Calculated properties

| Compound | Space group | System | Method | Remark | Result |
|---|---|---|---|---|---|
| gas-phase ion-pair formation e⁻ + PdCp(OH) → PdCp⁺ + OH⁻ + e⁻ | - | - | B2GP-PLYP-D3(BJ)//ωB97X-D3(BJ) | not checked against measurements; a ground state's spin is unsure | thermochemical threshold energy at 0 K 7.72 eV |
| tetragonal HfO2 (P42/nmc) whose O sites are 1.56% vacant, uncompensated | - | clamped to the polar phase's (111) plane at +2% biaxial strain, in its own lowest orientation, Hf32O63 cell | r2SCAN meta-GGA | the same calculation in r2SCAN+rVV10 missed its lab check; the tetragonal cell is distorted, and is tetragonal only on average | mean static permittivity (at fixed strain) 34.6; static permittivity normal to the film (at fixed strain, with its fourfold axis at about 55° to the film's normal) 26.8; lowest principal static permittivity (at fixed strain) 17.4; middle principal static permittivity (at fixed strain) 30.2; highest principal static permittivity (at fixed strain) 56.0 |
| gaseous GaMe(hfac)⁻ | - | triplet, anion of: (hexafluoroacetylacetonato)(methyl)gallium | ωB97X-D3(BJ) | a ground state's spin is unsure | Ga-C distance (center to ligand) 2.004 Å; Ga-O distance (center to ligand) 1.923 Å; C-Ga-O angle 108 degrees; O-Ga-O angle 97 degrees |
| the gas-phase dissociative electron attachment e⁻ + Ir(NH2) → Ir + NH2⁻ | - | - | ωB97M-V//ωB97X-D3(BJ) | not checked against measurements | thermochemical threshold energy at 0 K 2.44 eV |
| interstitially incorporated O2 molecule in amorphous InGaZnO4 prepared by melt quenching at 270 K/ps | - | mean over sites beside voids | DD-PBE0 | a learned potential made the glass; not checked against measurements, and a related check on crystals missed | effective correlation energy U 0.45 eV |
| rutile TiO2 with 2 Ti replaced by Y and 1 oxygen vacancy in a supercell of 8 formula units | - | lowest arrangement found, (110) film at -2% biaxial strain, space group P1, the ideal rutile cell's axes a ≤ b | PBEsol on r²SCAN+rVV10 geometries | not checked against measurements; for one orientation of the dopants | mean Born effective charge of Ti along a 5.07 e; mean Born effective charge of Ti along b 5.07 e; mean Born effective charge of Ti along c 5.82 e; mean Born effective charge of Y along a 3.98 e; mean Born effective charge of Y along b 4.00 e; mean Born effective charge of Y along c 4.71 e |
| oxygen vacancy (V_O) close to the interface between amorphous Al2O3 and amorphous SiO2 | - | 2.1 Å into the amorphous Al2O3 from interface 1 | HISS | one site in one model; a metastable level in HSE06; the same calculation in HSE06 missed its lab check | transition level above valence band of amorphous Al2O3 (+1/0) 4.20 eV |
| gas-phase ion-pair formation e⁻ + IrCp(CO)(NH3) → Ir(CO)(NH3)⁺ + Cp⁻ + e⁻ | - | - | PBE0-D3(BJ)//ωB97X-D3(BJ) | not checked against measurements | thermochemical threshold energy at 0 K 8.67 eV |
| NbBr5* + SiI3* → NbBr4* + SiBrI3* step on the (10-12) surface of NbSi2 with Si termination | - | - | RPBE//rev-vdW-DF2 | this method puts whole depositions too far uphill | reaction energy (each species adsorbed separately) 0.23 eV |
| gaseous ReO3Cl | - | name: chlorotrioxorhenium | CCSD(T)//ωB97X-D3(BJ) | not checked against measurements | vertical ionization energy 12.36 eV; adiabatic ionization energy 12.02 eV; vertical electron affinity 1.29 eV; adiabatic electron affinity 1.85 eV; anion vertical detachment energy 2.29 eV |
| rutile TiO2 with 2 Ti replaced by Al and 1 oxygen vacancy in a supercell of 8 formula units | - | lowest arrangement found, (101) film at -1% biaxial strain, space group P1 | DFT-LDA | not checked against measurements | strain energy relative to the stress-free cell 6.3 meV per formula unit; mean in-plane stress (positive if tensile) -3.6 GPa |
| H at an interstitial site near the interface between HfO2/SiO2 and strained Si0.5Ge0.5(001) (in-plane lattice parameter of Si) | - | 0.3 Å into the Si0.5Ge0.5 from interface 1, the upper (001) face of Si0.5Ge0.5 against SiO2, bonded to 1 Ge + 1 Si at charge +1, bonded to 1 Si at charge -1, Fermi level at the VBM of Si0.5Ge0.5, against H2 molecules | r2SCAN meta-GGA | one site in one model; not checked against measurements | formation energy (charge +1) 1.08 eV; formation energy (charge -1) 1.28 eV |
| dissociative attachment process e + Mg(SiH3)Cl → Cl⁻ + Mg(SiH3) in the gas phase | - | - | PBE0-D3(BJ)//ωB97X-D3(BJ) | not checked against measurements | thermochemical threshold energy at 0 K 1.19 eV |
| alpha-Al2O3 | R-3c | C on Al's site next to Cl on O's site, charge +2, C1 symmetry, atom: the defect's C, with 3 O as neighbours | r2SCAN meta-GGA | - | on-site force constant (stiffest axis, with all other atoms held) 72.5 eV/Å²; on-site force constant (middle axis, with all other atoms held) 69.4 eV/Å²; on-site force constant (softest axis, with all other atoms held) 22.7 eV/Å² |
| gas-phase reaction SnCl3(NEt2) → SnHCl3 + EtN=CHMe | - | - | transition-state theory on r²SCAN-D4//PBE0-D3(BJ) | not checked against measurements | log10 of the high-pressure rate constant in s⁻¹ (200 °C) -9.4; log10 of the high-pressure rate constant in s⁻¹ (300 °C) -5.4; log10 of the high-pressure rate constant in s⁻¹ (400 °C) -2.6 |
| bixbyite In2O3 | - | N_i, charge 0, spin 1/2, about C1 symmetry, nucleus: In with 5 O at 2.12 to 2.24 Å and 1 N at 2.16 Å, 2.16 Å from the atom with the most spin | HSE06 hybrid DFT | the isotropic part lacks core polarization | principal ¹¹⁵In hyperfine value (smallest in size) -37.7 MHz; principal ¹¹⁵In hyperfine value (middle in size) -55.8 MHz; principal ¹¹⁵In hyperfine value (largest in size) -58.5 MHz |